First-principles data

[revPBE+D3] CaCdCl4, sheet: ionization potential = 8.13 eV
[PBE+D3(BJ)] wurtzite gallium antimonide (P63mc), -3% biaxial strain parallel to (10-10): lowest optical phonon at the zone centre (negative if imaginary) = 21.88 cm⁻¹
[SevenNet-0 (machine-learned potential)] Cd4SeTe3 (Pmm2): energy relative to the Cm structure = -2.24 meV/atom
[DFT-LDA] Br6CsGe2Na (Pm) (remark: doubtful: it includes the strain energy of another functional's geometry): formation energy = -1.21 eV/atom
[HSE] BaH2Te2Ti (Pmm2): calculated band gap = 0.68 eV
[r²SCAN] C15 TaV2 (Fd-3m) (remark: without LO-TO splitting): highest zone-center phonon = 357 cm-1
[GGA-PBE] rutile niobium dioxide: density = 5.779 g/cm³, mean distance to the nearest neighbour = 2.027 Å, lattice constant a = 4.962 Å, lattice constant c = 2.915 Å, mean distance from the Nb site to its 6 nearest neighbours = 2.061 Å [expt.: density 5.9 g/cm³ (rutile type), a = 4.84 Å (rutile)]
[r²SCAN] GaO4ScZn (R3m) (remark: doubtful: it includes the strain energy of another functional's geometry): formation energy = -2.61 eV/atom